Formula; Symmetry; System; Method; E_surf [J m⁻²]
Be3Cd2Se4S; #1; (110) surface; r²SCAN+rVV10; 0.55